First-principles data

Task: estimate the r²SCAN result for Cs2Zn3S4 in Ibam (metal: Zn, role: anode).
Answer: capacity for Zn down to 0.05 V 0 mAh/g